Simulation summary

Crystal & System & Functional & Remark & Nuclear quadrupole coupling constant C_Q of ¹⁷O [MHz] & Quadrupolar asymmetry \\
\hline
amorphous phase of InGaZnO$_{4}$ (270 K/ps quench) & O atom (bonded to 1 In, 1 Ga and 2 Zn; 3.48 Å from the defect) at interstitial H (charge +1; as a hydroxyl; nearest metals Ga at 2.5 Å, In at 2.7 Å, Zn at 3.0 Å, In at 3.2 Å and Ga at 3.6 Å) & DFT (r2SCAN) & such values missed their lab check; a learned potential made the glass; the sign means little, as η is near 1 & -3.34 & 0.97 \\